First-principles data

SiHI2* dissociation to SiHI* + I* on the CoSi2(110) surface exposing both Co and Si | harmonic transition-state theory on r²SCAN+rVV10//rev-vdW-DF2 (remark: the same calculation in rev-vdW-DF2 missed its lab check on barriers) | log10 of the forward rate constant in s⁻¹ at 200 °C: 12.1 | log10 of the forward rate constant in s⁻¹ at 300 °C: 12.2 | log10 of the forward rate constant in s⁻¹ at 400 °C: 12.2 | log10 kb (s⁻¹ per site, unit coverages) at 300 °C: 8.6
Ru(10-10) with 1.1 O/nm² on the terrace, etch step *RuO3 + *O → RuO4(g) (the Ru is an adatom, and takes O from the terrace), 0.92 nm² cell | r²SCAN+rVV10 (remark: r2SCAN+rVV10's magnetism here may be an artefact) | ZPE correction to the reaction energy with products fully separated: 0.03 eV
Si, complex of a substitutional Au atom and the Fe interstitial, charge -1, spin 2, about Cs symmetry, nucleus: Si with 4 Si at 2.36 Å, 6.05 Å from the atom with the most spin, mean of 2 alike | hybrid DFT (HSE06) (remark: the ground state is unsure; the isotropic part lacks core polarization) | isotropic HFCC of ²⁹Si: -5.22 MHz | anisotropic ²⁹Si hyperfine constant b (A∥ = a + 2b): -0.60 MHz
low-cristobalite SiO2(101) carrying 4.9 single (Q³) SiOH groups per 100 Å², reaction O-H* + B(OiPr)3 → O-B(OiPr)2* + iPrOH (first ligand exchange), 1.63 nm² cell | r²SCAN+rVV10 (remark: this method missed its lab check on barriers) | forward barrier from the adsorbed state: 0.96 eV | energy of the transition state with respect to the infinitely separated reactants: -0.11 eV | Ea,rev (from adsorbed products): 1.11 eV | overall Ea (max. rise from any state to a later state, incl. desorption): 0.96 eV
β-Si3N4(0001) with 6.0 NH2 and 6.0 NH per nm², band of the antisymmetric N-H stretch of weakly hydrogen-bonded NH2 bonded to Si (one mode per cell) at the reacting site after the step N-H* + Hf(NMe2)4 → N-Hf(NMe2)3* + HNMe2, 1.5 nm² cell | r²SCAN+rVV10 (remark: such values missed their lab check in r2SCAN+rVV10; the product may have lower forms) | vibrational frequency in the harmonic approximation: 3598 cm-1 | harmonic frequency with H replaced by D: 2652 cm-1
amorphous oxide of Ga and Zn in the atomic ratio 1:1, O atom (bonded to 1 Ga and 3 Zn; 3.70 Å from the defect) at interstitial H (charge +1; as a hydroxyl; nearest metals Ga at 2.3 Å, Zn at 2.4 Å, Zn at 2.5 Å, Ga at 2.7 Å and Ga at 2.8 Å) | DFT (r2SCAN) (remark: such values missed their lab check; a learned potential made the glass) | nuclear quadrupole coupling constant C_Q of ¹⁷O: 1.14 MHz | quadrupolar asymmetry: 0.89
the reaction Ir(acac)3* → Ir(CH3C(O)CC(CH3)O)(acac)2* + H* on Ir(111) precovered with 3.7 CH3 per nm², 1.61 nm² cell, acac: acetylacetonate | RPBE//rev-vdW-DF2 (remark: any barrier to entering the layer is left out) | transition-state energy referenced to the vapour-phase reactant: 3.74 eV
hexagonal WC (space group P-6m2, #187), vacancy-assisted Ca migration, on W's site, paired with a vacancy of W | DFT (r2SCAN) | q_Bader(Ca) at the transition state: 1.24 e | magnetic moment of Ca at the transition state: 0 μB | defect relaxation volume in the saddle-point configuration: 6.9 Å3 | closest Ca-C contact in the saddle-point configuration: 2.26 Å | closest Ca-W contact in the saddle-point configuration: 2.85 Å
amorphous mixed oxide of indium, gallium and zinc in the atomic proportions 5:1:6, Zn atom (bonded to 4 O; 3.65 Å from the defect) at an O vacancy holding one H (charge -1; as H on metal; the missing O was bonded to 2 In and 1 Ga; nearest metals Ga at 1.6 Å, In at 1.7 Å, In at 2.4 Å, Zn at 3.3 Å and Zn at 3.7 Å) | DFT (r2SCAN) (remark: not checked against measurements; a learned potential made the glass; it may ionize in a larger cell; metals trap two of the electrons, and in HSE06 such forms are almost never as stable as charge +1; without the cell's charged background, about 0.2 eV higher per unit of positive charge; with the core hole its sign may differ) | Zn 1s binding energy shift without final-state effects, relative to the Zn average in the defect-free film: -0.15 eV | initial-state ΔBE(Zn 1s) vs. the same atom without the defect: 0.02 eV
amorphous oxide of In and Zn in the atomic ratio 2:1, O atom (bonded to 3 In and 1 Zn; 3.81 Å from the defect) at two interstitial H from a split H2 (charge 0; as one H on metal and a hydroxyl; the metals nearest to either H are Zn at 1.6 Å, Zn at 1.7 Å, In at 2.6 Å, Zn at 2.6 Å and In at 2.6 Å) | LAK on r²SCAN geometries (remark: such values missed their lab check; a learned potential made the glass) | nuclear quadrupole coupling constant C_Q of ¹⁷O: -2.60 MHz
amorphous Al2O3 with 9.9 HBr nm⁻² adsorbed on the clean surface, reaction HBr(g) → HBr(surface, split or whole), 1.11 nm² cell | r²SCAN+rVV10 (remark: not checked against measurements; a rebuilt layer, which a real surface needn't reach; one patch of a glass that a learned potential made) | coverage-averaged reaction energy, 0 → this coverage: -1.17 eV | mean reaction energy between 7.2 nm⁻² and this coverage: -0.67 eV
cubic Al8SbAs7 (space group F-43m, #216), Al-site Co, an ordered alloy, on the 16e site with 3 As + 1 Sb neighbours at a mean 2.49 Å | DFT (r2SCAN) | QTAIM charge of the Co atom with the defect in the 0 charge state: 0.42 e | QTAIM charge of the Co atom with the defect in the -1 charge state: 0.49 e
zinc-blende InP (space group F-43m), Ta on In's site, charge +2, atom: In with 4 P at 2.54 to 2.66 Å, 4.2 Å from the defect | DFT (r2SCAN) | net Bader charge on In in the ground state: 0.83 e | change in In Bader charge relative to the perfect crystal: 0.01 e
amorphous HfO2 with 6.7 OH per nm², Al atom (bonded to C and 2 Cl, and to 2 O of the surface) of intact adsorbed AlMeCl2, coverage 0.84 per nm² | HSE06 ΔSCF on r²SCAN+rVV10 geometries (remark: not checked against measurements; one small patch, and a learned potential made the glass; partly dissociated, with a bond stretched by over 18%) | core-level Al 2p3/2 binding-energy shift (relative to Al bonded to C and 2 Cl in gaseous AlMeCl2): -2.99 eV
SiO2 on Si0.75Ge0.25(110) strained to Si, Si atom (bonded to 1 B at 2.07 Å, 2 Si at 2.35 to 2.36 Å and 1 Ge at 2.45 Å; bonded to the added B; 0.8 Å into the Si0.75Ge0.25 from the interface) at a Si dangling bond (backed by two O and one Si) with B in place of the Si (charge 0; 1.1 Å into the amorphous SiO2 from the interface) in a stack | HSE06 ΔSCF (remark: atoms' shifts narrowly missed their lab check; one small model of the interface; the frozen core made Si's shifts 12% too large in test molecules) | Si 2p binding energy shift with respect to the same atom without the defect: 0.07 eV
S in place of one Ru atom 2.1 Å below the Al/Ru-terminated RuAl(110) surface | rev-vdW-DF2 (remark: this method missed its lab check on pure metals) | formation energy of substitutional S on the Ru site relative to H2S(g) − H2(g) and Ru(s): 0.61 eV | energy of segregation from the corresponding site 4.2 Å deep to this site (negative if favorable): -0.61 eV
AlN, complex of Al-site Ti and the H interstitial, charge -1, spin 1/2, about Cs symmetry, nucleus: Al with 4 N at 1.86 to 1.90 Å, 3.13 Å from the atom with the most spin | DD-PBE0 on HSE06 geometries (remark: the isotropic part lacks core polarization) | a_iso(²⁷Al): 18.2 MHz | ²⁷Al dipolar hyperfine coupling b (A∥ = a_iso + 2b): 0.69 MHz
Al monomer at an A step (square microfacet) on Zr(0001) | RPBE (remark: the program warned about an electronic state; the slab's magnetism may be an artefact) | ΔE(terrace → step foot): -0.711 eV
amorphous In-Ga-Zn oxide (In:Ga:Zn = 1:4:1), O atom (bonded to 1 In and 2 Ga; 3.74 Å from the defect) at an O vacancy holding one H (charge +1; as H on metal; the missing O was bonded to 1 In and 2 Ga; nearest metals Ga at 2.1 Å, In at 2.5 Å, Ga at 2.6 Å, Ga at 3.2 Å and Ga at 3.4 Å) | LAK on r²SCAN geometries (remark: such values missed their lab check; a learned potential made the glass) | nuclear quadrupole coupling constant C_Q of ¹⁷O: 5.24 MHz
Si2N2O (space group Cmc21), Mn on Si's site, net spin 2 μB at charge +1 and 3 μB at charge 0 | HISS + one-dimensional multiphonon theory with HSE06 coupling (remark: such values missed their lab check badly, and real capture can be far faster) | hole capture cross section by direct multiphonon emission at 300 K for the defect in charge state 0: 1.3e-15 cm²
surface reaction of adsorbed Si2H6 with adsorbed Cl, giving adsorbed SiH3SiH2 and HCl, on Si-terminated tetragonal MoSi2(112) carrying 4.8 pre-adsorbed Cl per nm², 1.24 nm² cell | optB88-vdW//rev-vdW-DF2 (remark: the same calculation in rev-vdW-DF2 missed its lab check on clean surfaces' barriers; the surface itself rearranges; the layer rearranges into a higher form than its reference, and a lower one may exist) | ΔE‡ from the separately adsorbed reactants: 1.35 eV | reverse Ea relative to isolated adsorbed products: 0.75 eV | transition-state energy relative to that on the clean surface, both referenced to the gas phase: 0.42 eV
amorphous mixed oxide of indium, gallium and zinc in the atomic proportions 2:1:3, O atom (bonded to 4 Zn; 2.61 Å from the defect) at an O vacancy holding one H (charge -1; as H on metal; the missing O was bonded to 1 In and 3 Zn; nearest metals In at 1.6 Å, Zn at 2.0 Å, Zn at 2.0 Å, Zn at 2.2 Å and Zn at 3.1 Å) | LAK on r²SCAN geometries (remark: such values missed their lab check; a learned potential made the glass; it may ionize in a larger cell; metals trap two of the electrons, and in HSE06 such forms are almost never as stable as charge +1) | nuclear quadrupole coupling constant C_Q of ¹⁷O: 1.77 MHz
CH3OH* dissociation to CH2OH* + H* on the HfN(100) surface exposing both Hf and N | rev-vdW-DF2 (remark: this method missed its lab check) | intrinsic activation energy of the surface step, from the adsorbed reactant: 1.43 eV | transition-state energy referenced to the vapour-phase reactant: 0.53 eV
unmodified ZrO2(-111) in the monoclinic phase, ordered monolayer of the carboxylic acid C13H23F3O2 (R-COOH → RCOO* + H*, R = 12,12,12-trifluorododecyl, H* on a surface anion) | rev-vdW-DF2 (remark: not checked against measurements; a small difference, which magnifies errors) | reaction energy ΔEr per molecule inserted into the monolayer (from 2.25 to 4.51 molecules/nm², negative if downhill): -2.0 eV